Computed values

rhombohedral Ca3MnNiO6 (space group R-3c) by PBEsol+DMFT (remark: not the ground state) -> highest long-lived on-site d-electron moment in the paramagnetic (PM) phase 2.928 Bohr magnetons, maximum instantaneous local moment of a d shell 3.127 Bohr magnetons
InTaO4 (space group C2/m), W substituting for Ta, 1 in 6 by RS-DDH (remark: doubtful: the result may have an error that comes from the set-up or the analysis) -> largest on-site spin moment 0.433 Bohr magnetons
orthorhombic Sc2InF7 (space group Cmmm), neutral vacancy on the fluorine sublattice (V_F) (site 2 of 3), calculated in a cell of 30 atoms by r²SCAN -> calculated largest gap near EF 1.775 eV, calculated energy of the lowest unoccupied state relative to the highest occupied state 1.097 eV
Ca5Bi3O (space group Fmmm), Ge substituting for Bi (9-fold site), 1 in 12 by HSE12s -> average DOS within approximately ±0.4 eV of the Fermi level 0.138 states/eV per atom
Sn2NiF6, Pt substituting for Ni in a sheet, 1 in 4 by r²SCAN -> largest on-site spin moment 1.755 Bohr magnetons
tetragonal U2Ir2Sn (space group P4/mbm), (100) slab, film thickness 3.8 Å by PBEsol+SOC -> average DOS within approximately ±0.2 eV of the Fermi level 2.116 states/eV per atom, largest on-site spin moment 1.463 Bohr magnetons, magnitude of the largest atomic orbital magnetic moment 1.460 Bohr magnetons
triclinic CuNb2O6 (space group P-1), (100) slab, film thickness 3.6 Å by HSE (remark: not the ground state) -> ionization potential (IP) 7.4 eV
trigonal Nb2Ru (space group P-3m1) by PET-OMAD-S (machine-learned potential) -> formation energy -0.2 eV atom⁻¹
ZrNiAuAl (space group P-3m1), (10-10) surface, 14.7 Å film by SOGGA -> average DOS within approximately ±0.2 eV of the Fermi level 0.645 states/eV per atom
monoclinic CdSnZnO3 (space group P21/m), (010) slab, film thickness 6.6 Å by HSE -> electron affinity χ 3.6 eV
hexagonal Mg2Pd3Sn3 (space group P63/mcm), substitutional lead impurity at the magnesium site (Pb_Mg), 1 out of 8 by WC (remark: doubtful: it includes the strain energy of another functional's geometry) -> substitution energy E_sub 1.4 eV
rhombohedral ordered Mg0.4Zn0.6S0.2Te0.8 (space group R3m) by GGA-PBEsol (remark: without LO-TO splitting) -> top zone-centre optical mode 358 cm-1